formula, space group, system, method, depth of the deepest Cu level [eV], position of the defect's donor level below E_CBM [eV], copper acceptor ionization energy [eV]
ordered Mg0.75Cd0.25Se, No. 215, Cu atom occupying a Mg lattice site, "r²SCAN+rVV10, against HSE06's band edges", 1.40, 2.61, 1.40